Calculated properties

Calculations on the (100) face of lanthanum nickel silicide (LaNi₂Si₂) (space group No. 139) (8.2 Å film) with DFT (r2SCAN) (remark: doubtful: it includes the strain energy of another functional's geometry) yield a specific surface energy of 1.50 J/m^2.